Simulation summary

With DFT (r2SCAN), we obtain for Ca3 Ga7 Ir4 (C2/m) a DOS(E_F) (with SOC) of 0.41 per eV per atom.
Calculations on Sb2 Sc2 Y1 Zr1 (I4mm) with DFT (r2SCAN) yield a DOS(E_F) (with SOC) of 0.79 per eV per atom.
Calculations on Au1 Co1 Fe2 N1 (P4/mmm) with DFT (r2SCAN) yield a DOS(E_F) (with SOC) of 0.70 per eV per atom.
With DFT (r2SCAN), we obtain for La2 Pt1 Rh2 Si3 (Amm2) a DOS(E_F) (with SOC) of 0.41 per eV per atom and a cohesive energy with SOC of 5.85 eV/atom.
Calculations on Bi1 Mg2 Rh3 (P-3m1) with DFT (r2SCAN) yield a DOS(E_F) (with SOC) of 0.39 per eV per atom.
With DFT (r2SCAN), we obtain for Nb2RuAu (P4/mmm) a DOS(E_F) (with SOC) of 0.93 per eV per atom.
Calculations on Ag5 Au4 (I4/mmm) with DFT (r2SCAN) yield a DOS(E_F) (with SOC) of 0.27 per eV per atom.
Calculations on CuAg3Au2 (P-1) with DFT (r2SCAN) yield a DOS(E_F) (with SOC) of 0.27 per eV per atom.